[DFT (PBEsol)] FeCo3Pd (Imm2): volume per atom = 12 A^3/atom
[MS-B86bl] RuCuAl4 (C2/m), uniaxial strain ∥ [100]: -3%: computed band gap = 0.0 eV
[rev-vdW-DF2] TiMoSeTe3 (P-6m2): density of states within about 0.4 eV of the Fermi energy = 0.505 states/eV per atom
[DFT (PBEsol)] Rb2LiMnH6 (P-3m1) (remark: doubtful: the smearing may have much effect on the result): orbital magnetic moment of the most magnetic element = 0.002 μ_B
[PBE0-1/3] Cd6S2Se3Te (Cm), biaxially strained by +0.8% in the (001) plane: computed minimum direct band gap = 2.464 eV
[r2SCAN meta-GGA] Fe2Ru2Pt4Ni5 (Cm): density = 13.61 g/cc, average nearest-neighbor distance = 2.541 Å, unit cell dimension a = 13.61 Å, b lattice parameter = 3.647 Å, c-axis lattice parameter = 9.631 Å, β (conventional cell) = 134.9 deg
[MEAM (force field)] γ′-TiCo3, ε_biax = +3% in the (110) plane, all other strains zero: E_strained − E_unstrained = 27.16 meV/atom, half-trace of the in-plane stress tensor (compression negative) = 11.53 GPa
[MACE-MPA-0 (machine-learned potential)] TiWN2 (P3m1), uniaxial strain ∥ [1-100]: +1.6% (remark: doubtful: it relaxed to a cell whose proportions differ from the given one's by over 8%): E_strained − E_unstrained = -1.462 meV/atom, σ (uniaxial, tension positive) = -1.261 GPa
[DFT (PBEsol)] Al2SSe2 (Cc): density = 3.429 g/cc, average nearest-neighbor distance = 2.286 Å, unit cell dimension a = 11.51 Å, b lattice parameter = 6.581 Å, c-axis lattice parameter = 7.297 Å, β (conventional cell) = 121.2 deg
[MACE-MPA-0 (machine-learned potential)] Al6Sn5 (R-3c): elastic stiffness constant C44 = 7.59 GPa, Poisson's ratio νH in the Hill approximation = 0.398, polycrystalline longitudinal sound velocity = 3.762 km s⁻¹, S-wave velocity of the polycrystalline material = 1.547 km s⁻¹, Debye temperature from elastic wave velocities = 176.4 K
[rVV10] C6H10BrNPbS2 (P-1) (remark: doubtful): hole eff. mass (directional harmonic avg.) = 2.514 m_0
[MEAM (force field)] Fe7Al2 (P-3m1): wavenumber of the lowest-lying optical phonon at the Brillouin zone centre (negative if imaginary) = 105.4 1/cm
[r2SCAN meta-GGA] Sr2HfS4 (Pbam): hole eff. mass (directional harmonic avg.) = 0.649 m_0, shear modulus (VRH average) = 31.70 GPa, E_Hill = 80.49 GPa, Poisson's ratio νH in the Hill approximation = 0.270, polycrystalline longitudinal sound velocity = 4.684 km s⁻¹
[SevenNet-0 (machine-learned potential)] AgTeO3 (P21/m): volume per atom = 14 A^3/atom
[DFT (PBEsol)] Li3In (I4/mmm): bulk elastic modulus = 26 GPa
[vdW-DF2] RhCo6Al (P-6m2): volume per atom = 12 A^3/atom